Simulation summary

DFT-PBEsol gives a (11-20)-oriented surface of w-InN (d_slab = 9.0 Å) a CBM depth below vacuum of 5.04 eV. Experiment gives InN (P63mc) an electron affinity of 5.8 eV.
DFT-PBEsol gives a (110)-oriented surface of CsCl-type MnRh (d_slab = 8.5 Å) an electron work function of 4.68 eV.
revTPSS gives the (010) surface of InGa2P2As (Imm2) (8.0 Å film) a CBM depth below vacuum of 4.11 eV.
PET-OMat-S (machine-learned potential) gives a (10-10)-oriented surface of ordered Cd0.5Zn0.5S (P63mc, no. 186) (d_slab = 10.4 Å) a γ_surf of 0.41 J/m².
PET-OMAD-S (machine-learned potential) gives Nb2As3P (Cm) a minimum optical phonon frequency ω_min at the Γ point (imaginary modes negative) of 125.3 1/cm.
SCAN gives Ag substituting for Sr in cubic SrF2 (Fm-3m) (1 in 8) a net μ_spin per cell of 1 Bohr magnetons and a max. atomic spin moment ms of 0.653 Bohr magnetons.
DFT-HSE06 predicts that In2AlAs3 (P3m1, no. 156) has a calculated smallest valence-to-conduction band gap at the same k-point of 0.765 eV.
DFT-PBE gives the O_C defect (site 1 of 2) in Hf5C3N2 (C2/m, no. 12) (1 out of 9) a density of states within about 0.4 eV of the Fermi energy of 0.229 states/eV per atom.